DFT results

| formula | space group | functional | result |
|---|---|---|---|
| Sr3MnBr8 | C222 | r²SCAN+U+rVV10 | effective mass of electrons 0.77 m₀ |
| Pd2PtAs | Cmcm, no. 63 | r2SCAN | CIELAB lightness L* 78; CIE a* 1; color parameter b* 7; chroma C* 7 |
| Ni4BP | P4/mmm | r2SCAN | occupation n_3d per Ni atom 8.8; nickel 3d band centre (filled states only, Fermi level at zero) -2.71 eV; occupation n_2p per B atom 2.8; boron 2p band centre (filled states only, Fermi level at zero) -4.63 eV; occupation n_3p per P atom 3.8; phosphorus 3p band centre (filled states only, Fermi level at zero) -5.99 eV |
| Fr2NaRh3F12 | R-3m, no. 166 | r2SCAN | average volume of francium atoms by Bader partitioning 41.7 Å^3; average volume of sodium atoms by Bader partitioning 7.7 Å^3; average volume of rhodium atoms by Bader partitioning 12.2 Å^3; average volume of fluorine atoms by Bader partitioning 14.4 Å^3 |